Calculated properties

According to DFT-HSE06, AlPS4 [P-42c, no. 112] has a computed band gap of 4.0 eV. According to DFT-HSE06, GeNb7S16 [P-1, no. 2] has a computed band gap of 0.3 eV. At the r2SCAN+rVV10 level, Sr3SbAs [Pnma, no. 62] shows a computed band gap of 1.3 eV. At the DFT-r2SCAN level, Ca7Pb2Ge7F48 [R3, no. 146] shows a computed band gap of 3.9 eV. At the DFT-r2SCAN level, Rb2Cd2O3 [C2/m] shows a computed band gap of 1.0 eV. According to DFT-HSE06, Mg12Ni5Ti2O21 [C2] has a computed band gap of 4.3 eV. At the DFT-HSE06 level, Ca7MgCd2O10 [Cm, no. 8] shows a computed band gap of 4.0 eV. At the DFT-HSE06 level, LuMoN3 [C2/c, no. 15] shows a computed band gap of 2.7 eV. According to DFT-HSE06, Tl3Ga5O12 [Ia-3d, no. 230] has a computed band gap of 2.0 eV. According to DFT-HSE06, Lu16Zr15O51(PO4)N [Pm] has a computed band gap of 4.8 eV. At the DD-r2SCANH with spin-orbit coupling level, Sr3Al2O5Te [P4/mmm, no. 123] shows a computed band gap of 2.3 eV. At the r2SCANh level, ZnAl31As31Po [Cm] shows a computed band gap of 2.0 eV. At the DFT-r2SCAN level, BaTi3O7 [P2_1/m, no. 11] shows a computed band gap of 2.9 eV. At the DFT-HSE06 level, CuMg2BS4 [Pmn21] shows a computed band gap of 3.6 eV. At the DFT-HSE06 level, ThTe2 [Pnma, no. 62] shows a computed band gap of 0.6 eV. According to DFT-HSE06, CsHf2N3 [Cmc2_1, no. 36] has a computed band gap of 3.1 eV.